Simulation summary

Calculations on hexagonal SrPt4B (P6/mmm, no. 191) with r²SCAN yield an avg. Bader vol. (Sr) of 16.7 Å3, an avg. Bader vol. (Pt) of 19.3 Å3 and an avg. Bader vol. (B) of 6.3 Å3.
Calculations on rhombohedral SrIrPd2Ga4 (R-3m, no. 166) with r²SCAN yield an avg. Bader vol. (Sr) of 20.6 Å3, an avg. Bader vol. (Ir) of 19.1 Å3, an avg. Bader vol. (Pd) of 20.6 Å3 and an avg. Bader vol. (Ga) of 16.7 Å3.
With r2SCAN+U, we obtain for tetragonal CeVO4 (I4_1/amd, no. 141) an avg. Bader vol. (Ce) of 17.0 Å3, an avg. Bader vol. (V) of 7.6 Å3 and an avg. Bader vol. (O) of 16.1 Å3.
Calculations on C18H14N2O4Zn (C2/c) with r2SCAN+rVV10 yield an avg. Bader vol. (N) of 13.6 Å3, an avg. Bader vol. (H) of 6.4 Å3, an avg. Bader vol. (Zn) of 10.9 Å3, an avg. Bader vol. (C) of 10.5 Å3 and an avg. Bader vol. (O) of 16.8 Å3.